Simulation summary

formula & space group & system & theory & surface energy [J m⁻²] \\
\hline
V2MoSi & P42/mmc & (111) surface & r2SCAN & 2.93 \\
SrLaNb2O3N3 & Pm & (010) surface & r2SCAN & 1.28 \\